Task: estimate the PBEsol on HSE06 geometries result for Ag on Ti's site in rutile TiO2 (P42/mnm) (charge -2, spin 1/2, about C2h symmetry, nucleus: Ti with 6 O at 1.81 to 2.03 Å, 2.95 Å from the atom with the most spin, mean of 2 alike) (remark: not checked against measurements).
Answer: ⁴⁷Ti quadrupolar coupling constant 28.6 MHz